First-principles data

| compound | system | functional | activation energy from the adsorbed reactant [eV] | reverse barrier height, E_b,rev, from products at infinite separation on the surface [eV] |
|---|---|---|---|---|
| HCHO* dissociating to CH₂* + O* on Rh(111) at 2.5 Me-amd/nm² | 1.57 nm² cell, Me-amd: N,N'-dimethylacetamidinate | RPBE//rev-vdW-DF2 | 1.19 | 1.25 |